Simulation summary

With r2SCAN, we obtain for an O atom (bonded to 1 In and 2 Ga; 3.18 Å from the defect) at an O vacancy (charge 0; the missing O was bonded to 2 Ga and 1 Zn; nearest metals Zn at 1.4 Å, Ga at 1.7 Å, Ga at 2.8 Å, Ga at 3.6 Å and In at 3.7 Å) in low-density amorphous structure of InGaZnO$_{4}$ at 5.24 grams per cubic centimetre (remark: such values missed their lab check; a learned potential made the glass) a C_Q (e²qQ/h) of ¹⁷O of 4.73 MHz and an electric field gradient asymmetry parameter of 0.56.